Calculated properties

Compound; Space group; System; Theory; Remark; Result
layered perovskite Rb2MgF4; -; substitutional gold impurity at the magnesium site, 1 in 5; GGA-PBE; -; "total spin moment ms of the cell 1 Bohr magnetons; largest on-site spin moment 0.597 Bohr magnetons"
wurtzite AlN; P63mc; neutral Al vacancy, 36-atom cell; r²SCAN+D3(BJ); doubtful; total spin moment ms of the cell 3 Bohr magnetons
KLiHfN2; Pmm2; neutral vacant hafnium site, 30-atom cell; LDA; -; "total spin moment ms of the cell 4 Bohr magnetons; largest on-site spin moment 0.517 Bohr magnetons"
LaYAl2O6; R32; substitutional zirconium impurity at the yttrium site, 1 in 4; GGA-PBE; -; total spin moment ms of the cell 0.995 Bohr magnetons
cesium sodium yttrium fluoride; Fm-3m; substitutional sulfur impurity at the fluorine site, 16.7% S; revPBE; -; "total spin moment ms of the cell 1 Bohr magnetons; largest on-site spin moment 0.902 Bohr magnetons"
Ga5AlP4As2; P3m1; neutral Ga vacancy (site 2 of 5), 36-atom cell; GGA-PBEsol; doubtful; "total spin moment ms of the cell 0.123 Bohr magnetons; largest on-site spin moment 0.027 Bohr magnetons"
TiMoS4; P-6m2; Fe substituting for Mo, 1 in 4; rev-vdW-DF2; -; "total spin moment ms of the cell 1.149 Bohr magnetons; largest on-site spin moment 0.943 Bohr magnetons"
rock-salt strontia; -; neutral vacant strontium site, 32-atom cell; GGA-PBEsol; -; "total spin moment ms of the cell 2 Bohr magnetons; largest on-site spin moment 0.234 Bohr magnetons"
dimagnesium silicate; Fd-3m; substitutional aluminum impurity at the silicon site, 1 in 8; RPBE; -; "total spin moment ms of the cell 1 Bohr magnetons; largest on-site spin moment 0.078 Bohr magnetons"
SnGeSi10; Cm; neutral vacant silicon site (site 2 of 6), 36-atom cell; LDA; -; "total spin moment ms of the cell 0.000 Bohr magnetons; largest on-site spin moment 0.000 Bohr magnetons"
2H-molybdenum(IV) sulfide; -; neutral vacant molybdenum site, 24-atom cell; r²SCAN+rVV10; -; "total spin moment ms of the cell 1.938 Bohr magnetons; largest on-site spin moment 0.280 Bohr magnetons"
In2Ga2PAs3; R3m; substitutional germanium impurity at the arsenic site (next to 1 Ga and 3 In), 8.33% Ge; r²SCAN; doubtful: the moment doesn't fit the electron count, so bands are partly filled on this k-mesh; "total spin moment ms of the cell 0.558 Bohr magnetons; largest on-site spin moment 0.113 Bohr magnetons"
Ga2SeS; P63mc; substitutional phosphorus impurity at the sulfur site, under -1.5% of biaxial strain in the (0001) plane, 1 in 8; PW91; doubtful: the moment doesn't fit the electron count, so bands are partly filled on this k-mesh; "total spin moment ms of the cell 0.556 Bohr magnetons; largest on-site spin moment 0.054 Bohr magnetons"
LiCoF4; P21/c; neutral Li vacancy, 36-atom cell; GGA-PBE; "not the ground state; doubtful"; total spin moment ms of the cell 15 Bohr magnetons
ScInSi2O7; C2; substitutional lead impurity at the indium site, 1 in 4; r²SCAN; -; "total spin moment ms of the cell 1 Bohr magnetons; largest on-site spin moment 0.159 Bohr magnetons"
MgZnO2; R-3m; neutral fluorine interstitial, 28-atom cell; GGA-PBEsol; -; "total spin moment ms of the cell 1 Bohr magnetons; largest on-site spin moment 0.393 Bohr magnetons"
AgHF2; R-3m; S substituting for F, 1 in 16; GGA-PBE; -; "total spin moment ms of the cell 0.998 Bohr magnetons; largest on-site spin moment 0.145 Bohr magnetons"
NaO4I; C2/c; substitutional fluorine impurity at the oxygen site, 1 in 16; r²SCAN; -; "total spin moment ms of the cell 1 Bohr magnetons; largest on-site spin moment 0.216 Bohr magnetons"
carbon; Fmmm; neutral lattice vacancy, 24-atom cell; LDA; doubtful: the moment doesn't fit the electron count, so bands are partly filled on this k-mesh; "total spin moment ms of the cell 0.524 Bohr magnetons; largest on-site spin moment 0.099 Bohr magnetons"
SiGe; P-6m2; In substituting for Si (next to 4 Ge), 25% In; GGA-PBEsol; doubtful; "total spin moment ms of the cell 0.192 Bohr magnetons; largest on-site spin moment 0.037 Bohr magnetons"
InScGaAlO6; R3; substitutional lead impurity at the indium site, 1 in 4; LDA; -; "total spin moment ms of the cell 0.926 Bohr magnetons; largest on-site spin moment 0.211 Bohr magnetons"
AgCrS2; R3m; neutral S vacancy (6-fold site), under -2% of biaxial strain in the (0001) plane, 28-atom cell; GGA-PBEsol; -; "total spin moment ms of the cell 21 Bohr magnetons; largest on-site spin moment 2.621 Bohr magnetons"
indium(III) nitride; -; neutral vacant indium site, 36-atom cell; PBEsol+D3; -; "total spin moment ms of the cell 2.991 Bohr magnetons; largest on-site spin moment 0.609 Bohr magnetons"
Al5P3As2; Cm; neutral vacant phosphorus site (site 3 of 3), 30-atom cell; WC; doubtful; "total spin moment ms of the cell 0.332 Bohr magnetons; largest on-site spin moment 0.074 Bohr magnetons"